First-principles data

We ran rev-vdW-DF2 on solid Gd(C13H23)3 (C13H23 has SMILES C=C(C=C([CH2-])C(C)(C)C)C(C)(C)C) (hypothetical molecular crystal, P-1, primitive cell containing 2 f.u., structure prototype: the Nd analog) (remark: this method missed its lab check on differences between like compounds; this functional's sublimation energies depend on the pseudopotentials) and found that its electronic energy change on sublimation (no vibrational terms) is 174.3 kJ/mol, its heat of sublimation at 298 K (approximated as static energy − 2RT) is 169.4 kJ/mol, its cohesive energy of the crystal relative to unrelaxed molecules is 179.0 kJ/mol and its negative of the intramolecular strain energy in the crystal is -4.6 kJ/mol. When solid V(C9H18N)4 (C9H18N has SMILES CC(C)(C)C(=[N-])C(C)(C)C) (molecular crystal, space group Pnna, 4 formula units per primitive cell) is calculated with PBE0-D4//rev-vdW-DF2 (remark: the same calculation in rev-vdW-DF2 missed its lab check on differences between like compounds), the electronic energy change on sublimation (no vibrational terms) is 134.9 kJ/mol, the heat of sublimation at 298 K (approximated as static energy − 2RT) is 129.9 kJ/mol and the D4 vdW part of the vibrationless sublimation energy is 173.7 kJ/mol. When solid Fe(C5H4I)(C5H5) (C5H4I has SMILES Ic1cc[cH-]c1) (molecular crystal, space group Pc, 4 formula units per primitive cell) is calculated with PBE0-D4//rev-vdW-DF2 (remark: the same calculation in rev-vdW-DF2 missed its lab check on differences between like compounds), the electronic energy change on sublimation (no vibrational terms) is 87.2 kJ/mol, the Δ_subH at 298 K is 82.5 kJ/mol and the D4 vdW part of the vibrationless sublimation energy is 93.5 kJ/mol. When the sublimation 1/2 Mg2(C9H20NSi)4(s) → MgC18H40N2Si2(g) (C9H20NSi has SMILES C[Si](C)(C)[N-]C1CCCCC1) (molecular solid, space group: P-1, formula units per primitive cell: 1) is calculated with PBE0-D4//rev-vdW-DF2 (remark: the same calculation in rev-vdW-DF2 missed its lab check on differences between like compounds), the electronic energy change on sublimation (no vibrational terms) is 193.2 kJ/mol and the Δ_subH at 298 K is 187.0 kJ/mol. When the sublimation Mg2(tBu)4(s) → Mg2(tBu)4(g) (P21/c phase, molecular solid, 4 formula units in each primitive cell) is calculated with rev-vdW-DF2 (remark: this method missed its lab check on differences between like compounds; this functional's sublimation energies depend on the pseudopotentials), the electronic energy change on sublimation (no vibrational terms) is 123.2 kJ/mol, the heat of sublimation at 298 K (approximated as static energy − 2RT) is 118.2 kJ/mol, the cohesive energy of the crystal relative to unrelaxed molecules is 130.1 kJ/mol and the negative of the intramolecular strain energy in the crystal is -7.0 kJ/mol. When solid Fe(C14H16) (C14H16 has SMILES CC(CCc1ccc[cH-]1)c1ccc[cH-]1) (P21/c phase, molecular solid, 4 formula units in each primitive cell) is calculated with rev-vdW-DF2 (remark: this method missed its lab check on differences between like compounds; this functional's sublimation energies depend on the pseudopotentials), the electronic energy change on sublimation (no vibrational terms) is 99.9 kJ/mol, the Δ_subH at 298 K is 94.2 kJ/mol, the cohesive energy of the crystal relative to unrelaxed molecules is 100.8 kJ/mol and the negative of the intramolecular strain energy in the crystal is -0.9 kJ/mol. When the sublimation Mg2(C8H17N2)4(s) → Mg2(C8H17N2)4(g) (C8H17N2 has SMILES CC[N-]C(C)=NC(C)(C)C) (molecular crystal, P21/c, Z = 4 (primitive cell), ordered model of the disordered structure) is calculated with r²SCAN+rVV10//rev-vdW-DF2 (remark: the same calculation in rev-vdW-DF2 missed its lab check on differences between like compounds), the electronic energy change on sublimation (no vibrational terms) is 179.9 kJ/mol and the heat of sublimation at 298 K (approximated as static energy − 2RT) is 175.0 kJ/mol. We ran r²SCAN-D4//rev-vdW-DF2 on solid Sc(C12H19N2)3 (C12H19N2 has SMILES CC(C)N=C(C#CC1CC1)[N-]C(C)C) (hypothetical P-1 molecular crystal with the packing of its Ho counterpart, primitive cell with Z = 2, disorder represented by an ordered model) (remark: the same calculation in rev-vdW-DF2 missed its lab check on differences between like compounds) and found that its electronic energy change on sublimation (no vibrational terms) is 171.1 kJ/mol, its heat of sublimation at 298 K (approximated as static energy − 2RT) is 166.2 kJ/mol and its D4 vdW part of the vibrationless sublimation energy is 128.3 kJ/mol. When the sublimation of 1/4 Cu4(O2CCF3)4(s) to CuC2F3O2(g) (molecular crystal, P21/c, Z = 4 (primitive cell), ordered model of the disordered structure) is calculated with rev-vdW-DF2 (remark: this method missed its lab check on differences between like compounds; this functional's sublimation energies depend on the pseudopotentials), the electronic energy change on sublimation (no vibrational terms) is 254.5 kJ/mol and the heat of sublimation at 298 K (approximated as static energy − 2RT) is 249.5 kJ/mol. When solid Fe(C16H23Si)2 (C16H23Si has SMILES CC(C)(C)c1c[c-]([Si](C)(C)C)c2ccccc12) (molecular crystal, P21/c, Z = 4 (primitive cell), ordered model of the disordered structure) is calculated with PBE0-D4//rev-vdW-DF2 (remark: the same calculation in rev-vdW-DF2 missed its lab check on differences between like compounds), the electronic energy change on sublimation (no vibrational terms) is 133.3 kJ/mol, the heat of sublimation at 298 K (approximated as static energy − 2RT) is 128.4 kJ/mol and the D4 vdW part of the vibrationless sublimation energy is 161.5 kJ/mol. We ran rev-vdW-DF2 on solid Be4(NO3)6O (molecular crystal, space group P3, 3 formula units per primitive cell) (remark: this method missed its lab check on differences between like compounds; this functional's sublimation energies depend on the pseudopotentials) and found that its electronic energy change on sublimation (no vibrational terms) is 118.6 kJ/mol, its Δ_subH at 298 K is 113.8 kJ/mol, its cohesive energy of the crystal relative to unrelaxed molecules is 122.6 kJ/mol and its negative of the intramolecular strain energy in the crystal is -4.0 kJ/mol. When the sublimation 1/2 Ga2(CH2SiMe3)4(OSiMe3)2(s) → GaC11H31OSi3(g) (CH2SiMe3 has SMILES C[Si](C)(C)[CH2-]) (molecular crystal, space group P-1, 2 formula units per primitive cell, hypothetical packing copied from the In analogue) is calculated with r²SCAN+rVV10//rev-vdW-DF2 (remark: the same calculation in rev-vdW-DF2 missed its lab check on differences between like compounds), the electronic energy change on sublimation (no vibrational terms) is 165.3 kJ/mol and the heat of sublimation at 298 K (approximated as static energy − 2RT) is 160.3 kJ/mol. We ran r²SCAN-D4//rev-vdW-DF2 on solid Lu(C5H4SiMe3)3 (C5H4SiMe3 has SMILES C[Si](C)(C)c1cc[cH-]c1) (molecular lattice, primitive orthorhombic, sp. gr. Pbca, Z = 8) (remark: the same calculation in rev-vdW-DF2 missed its lab check on differences between like compounds) and found that its electronic energy change on sublimation (no vibrational terms) is 128.7 kJ/mol, its heat of sublimation at 298 K (approximated as static energy − 2RT) is 123.7 kJ/mol and its D4 vdW part of the vibrationless sublimation energy is 96.7 kJ/mol. When the conversion 2 MoSF4 (solid) → Mo2F8S2 (gas) (chain structure, space group Pca21, 24 formula units per primitive cell) is calculated with rev-vdW-DF2 (remark: this method missed its lab check on differences between like compounds; the volume may be wrong, to judge by measurements; this functional's sublimation energies depend on the pseudopotentials), the electronic energy change on sublimation (no vibrational terms) is 91.5 kJ/mol and the heat of sublimation at 298 K (approximated as static energy − 2RT) is 86.6 kJ/mol. When crystalline Pb(C4H10NS)2, with C4H10NS given by the SMILES CN(C)CC[S-] (molecular crystal, space group P212121, 4 formula units per primitive cell, an ordered model of a disordered crystal) is calculated with r²SCAN+rVV10//rev-vdW-DF2 (remark: the same calculation in rev-vdW-DF2 missed its lab check on differences between like compounds), the electronic energy change on sublimation (no vibrational terms) is 133.3 kJ/mol and the Δ_subH at 298 K is 129.7 kJ/mol. When the sublimation 1/2 Zn2(C6H14O2PSe2)4(s) → ZnC12H28O4P2Se4(g) (C6H14O2PSe2 has SMILES CC(C)OP(=[Se])([Se-])OC(C)C) (C2/c phase, molecular solid, 2 formula units in each primitive cell) is calculated with PBE0-D4//rev-vdW-DF2 (remark: the same calculation in rev-vdW-DF2 missed its lab check on differences between like compounds), the electronic energy change on sublimation (no vibrational terms) is 146.8 kJ/mol and the heat of sublimation at 298 K (approximated as static energy − 2RT) is 141.8 kJ/mol. We ran r²SCAN-D4//rev-vdW-DF2 on solid Ga(C8H7F3NO2)3 (C8H7F3NO2 has SMILES Cc1nc(C=C([O-])C(F)(F)F)oc1C) (molecular crystal, space group Pbca, 8 formula units per primitive cell, hypothetical packing copied from the Al analogue) (remark: the same calculation in rev-vdW-DF2 missed its lab check on differences between like compounds) and found that its electronic energy change on sublimation (no vibrational terms) is 151.3 kJ/mol, its heat of sublimation at 298 K (approximated as static energy − 2RT) is 146.4 kJ/mol and its D4 vdW part of the vibrationless sublimation energy is 96.1 kJ/mol. We ran r²SCAN-D4//rev-vdW-DF2 on the sublimation 1/2 Al2(C9H14N2)2(Me)2(s) → AlC10H17N2(g) (C9H14N2 has SMILES CC(C)(C)[N-]Cc1ccc[n-]1) (C2/c phase, molecular solid, 4 formula units in each primitive cell) (remark: the same calculation in rev-vdW-DF2 missed its lab check on differences between like compounds) and found that its electronic energy change on sublimation (no vibrational terms) is 194.6 kJ/mol and its heat of sublimation at 298 K (approximated as static energy − 2RT) is 189.6 kJ/mol. When solid Sc(C12H22NO2)3 (C12H22NO2 has SMILES CCC(C=C([O-])C(C)(C)C)=NCCOC) (hypothetical molecular crystal, P21/c, primitive cell containing 4 f.u., structure prototype: the Er analog) is calculated with rev-vdW-DF2 (remark: this method missed its lab check on differences between like compounds; this functional's sublimation energies depend on the pseudopotentials), the electronic energy change on sublimation (no vibrational terms) is 187.1 kJ/mol, the heat of sublimation at 298 K (approximated as static energy − 2RT) is 182.1 kJ/mol, the cohesive energy of the crystal relative to unrelaxed molecules is 204.1 kJ/mol and the negative of the intramolecular strain energy in the crystal is -17.1 kJ/mol. When the sublimation 1/2 Cd2(C12H28NP2Se2)2(Me)2(s) → CdC13H31NP2Se2(g) (C12H28NP2Se2 has SMILES CC(C)P(=[Se])(N=P([Se-])(C(C)C)C(C)C)C(C)C) (molecular crystal, space group P-1, 1 formula unit per primitive cell) is calculated with r²SCAN+rVV10//rev-vdW-DF2 (remark: the same calculation in rev-vdW-DF2 missed its lab check on differences between like compounds), the electronic energy change on sublimation (no vibrational terms) is 158.2 kJ/mol and the Δ_subH at 298 K is 154.0 kJ/mol. When solid Pd(C7H5O2)2 (C7H5O2 has SMILES O=c1cccccc1[O-]) (P21/c phase, molecular solid, 4 formula units in each primitive cell) is calculated with rev-vdW-DF2 (remark: this method missed its lab check on differences between like compounds; this functional's sublimation energies depend on the pseudopotentials), the electronic energy change on sublimation (no vibrational terms) is 152.0 kJ/mol, the Δ_subH at 298 K is 147.2 kJ/mol, the cohesive energy of the crystal relative to unrelaxed molecules is 154.8 kJ/mol and the negative of the intramolecular strain energy in the crystal is -2.8 kJ/mol. When Os3(CO)10ClH as a crystalline solid (P-1 phase, molecular solid, 2 formula units in each primitive cell) is calculated with PBE0-D4//rev-vdW-DF2 (remark: the same calculation in rev-vdW-DF2 missed its lab check on differences between like compounds), the electronic energy change on sublimation (no vibrational terms) is 112.5 kJ/mol, the Δ_subH at 298 K is 107.9 kJ/mol and the D4 vdW part of the vibrationless sublimation energy is 128.8 kJ/mol. We ran r²SCAN-D4//rev-vdW-DF2 on solid Lu(C12H22NO2)3 (C12H22NO2 has SMILES CCC(C=C([O-])C(C)(C)C)=NCCOC) (hypothetical molecular crystal, P21/c, primitive cell containing 4 f.u., structure prototype: the Er analog) (remark: the same calculation in rev-vdW-DF2 missed its lab check on differences between like compounds) and found that its electronic energy change on sublimation (no vibrational terms) is 166.6 kJ/mol, its heat of sublimation at 298 K (approximated as static energy − 2RT) is 161.6 kJ/mol and its D4 vdW part of the vibrationless sublimation energy is 122.7 kJ/mol. We ran rev-vdW-DF2 on solid Fe(C20H28) (C20H28 has SMILES CC(C)(C)C([c-]1cccc1)C([c-]1cccc1)C(C)(C)C) (molecular crystal, space group C2, 3 formula units per primitive cell, an ordered model of a disordered crystal) (remark: this method missed its lab check on differences between like compounds; this functional's sublimation energies depend on the pseudopotentials) and found that its electronic energy change on sublimation (no vibrational terms) is 113.6 kJ/mol, its heat of sublimation at 298 K (approximated as static energy − 2RT) is 108.7 kJ/mol, its cohesive energy of the crystal relative to unrelaxed molecules is 115.2 kJ/mol and its negative of the intramolecular strain energy in the crystal is -1.5 kJ/mol. When the sublimation 1/2 In2(C4H11OSi)2(CH2SiMe3)4(s) → InC12H33OSi3(g) (C4H11OSi has SMILES C[Si](C)(C)C[O-], CH2SiMe3 has SMILES C[Si](C)(C)[CH2-]) (hypothetical molecular crystal, P-1, primitive cell containing 2 f.u., structure prototype: the Ga analog) is calculated with r²SCAN+rVV10//rev-vdW-DF2 (remark: the same calculation in rev-vdW-DF2 missed its lab check on differences between like compounds), the electronic energy change on sublimation (no vibrational terms) is 194.4 kJ/mol and the Δ_subH at 298 K is 189.5 kJ/mol. We ran r²SCAN+rVV10//rev-vdW-DF2 on solid Gd(C9H15O2)3(phen) (C9H15O2 has SMILES CC(C)C(=O)C=C([O-])C(C)C) (hypothetical molecular crystal, P21/c, primitive cell containing 4 f.u., structure prototype: the Dy analog) (remark: the same calculation in rev-vdW-DF2 missed its lab check on differences between like compounds) and found that its electronic energy change on sublimation (no vibrational terms) is 207.2 kJ/mol and its heat of sublimation at 298 K (approximated as static energy − 2RT) is 202.3 kJ/mol. When solid Zr(hmds)2(NMe2)Cl (P21/c phase, molecular solid, 8 formula units in each primitive cell) is calculated with PBE0-D4//rev-vdW-DF2 (remark: the same calculation in rev-vdW-DF2 missed its lab check on differences between like compounds), the electronic energy change on sublimation (no vibrational terms) is 111.8 kJ/mol, the heat of sublimation at 298 K (approximated as static energy − 2RT) is 106.8 kJ/mol and the D4 vdW part of the vibrationless sublimation energy is 131.4 kJ/mol. We ran PBE0-D4//rev-vdW-DF2 on solid Cr(C5Me5)(C6H10)(NO) (C6H10 has SMILES C=C(C)C(=C)C) (P21/c phase, molecular solid, 4 formula units in each primitive cell) (remark: the same calculation in rev-vdW-DF2 missed its lab check on differences between like compounds) and found that its electronic energy change on sublimation (no vibrational terms) is 93.4 kJ/mol, its heat of sublimation at 298 K (approximated as static energy − 2RT) is 88.5 kJ/mol and its D4 vdW part of the vibrationless sublimation energy is 99.9 kJ/mol. When solid Zr(C6H6NO)2(OiPr)2 (C6H6NO has SMILES Cc1cccc([O-])n1) (molecular crystal, space group P21/c, 8 formula units per primitive cell, hypothetical packing copied from the Ti analogue) is calculated with r²SCAN+rVV10//rev-vdW-DF2 (remark: the same calculation in rev-vdW-DF2 missed its lab check on differences between like compounds), the electronic energy change on sublimation (no vibrational terms) is 138.2 kJ/mol and the heat of sublimation at 298 K (approximated as static energy − 2RT) is 133.2 kJ/mol. We ran rev-vdW-DF2 on the sublimation In2(NHtBu)2(NMe2)4(s) → In2(NHtBu)2(NMe2)4(g) (hypothetical molecular crystal, P21/c, primitive cell containing 2 f.u., structure prototype: the Al analog) (remark: this method missed its lab check on differences between like compounds; the real compound may be bridged, and far less volatile; this functional's sublimation energies depend on the pseudopotentials) and found that its electronic energy change on sublimation (no vibrational terms) is 141.3 kJ/mol, its heat of sublimation at 298 K (approximated as static energy − 2RT) is 136.3 kJ/mol, its cohesive energy of the crystal relative to unrelaxed molecules is 143.3 kJ/mol and its negative of the intramolecular strain energy in the crystal is -2.1 kJ/mol. We ran PBE0-D4//rev-vdW-DF2 on the sublimation Au3(C5HF6N2)3(s) → Au3(C5HF6N2)3(g) (C5HF6N2 has SMILES FC(F)(F)c1cc(C(F)(F)F)[n-]n1) (P-1 phase, molecular solid, 2 formula units in each primitive cell) (remark: the same calculation in rev-vdW-DF2 missed its lab check on differences between like compounds) and found that its electronic energy change on sublimation (no vibrational terms) is 154.5 kJ/mol, its heat of sublimation at 298 K (approximated as static energy − 2RT) is 149.6 kJ/mol and its D4 vdW part of the vibrationless sublimation energy is 189.2 kJ/mol. When solid Re(C5HMe4)O3 (C5HMe4 has SMILES Cc1c(C)c(C)[cH-]c1C) (molecular crystal, space group P21/c) is calculated with r²SCAN+rVV10//rev-vdW-DF2 (remark: the same calculation in rev-vdW-DF2 missed its lab check on differences between like compounds), the electronic energy change on sublimation (no vibrational terms) is 135.9 kJ/mol and the Δ_subH at 298 K is 130.1 kJ/mol.